a hole-induced peroxide defect (self-trapped holes, net charge +2) in amorphous InGaZnO4 generated by melt quenching at 270 K/ps (mean over sites at the top of the valence band) was studied in DD-PBE0 (remark: a learned potential made the glass; not checked against measurements, and a related check on crystals missed), where its (2+/0) CTL below the CBM equals 2.20 eV and its (2+/0) CTL above the VBM equals 1.26 eV.